Within r2SCAN meta-GGA, KCu4Se3 (space group P4/mmm) is found to have an a-axis lattice constant of 3.970 Å and a lattice parameter c of 9.864 Å. In experiments on KCu4Se3 (P4/mmm), a = 4.019, c = 9.72 Å.
Within r2SCAN meta-GGA, CsICl2 (space group R-3m) is found to have an a-axis lattice constant of 6.341 Å, a lattice parameter c of 12.44 Å, a D_calc of 3.802 g cm⁻³, a mean nearest-neighbour (NN) spacing of 2.833 Å and a shortest interatomic distance d_min of 2.556 Å. Experiment gives CsICl2 (R-3m) a = 6.328, c = 12.216 Å (CsCl2I type, 299 K) and a density of 3.86 g/cm³.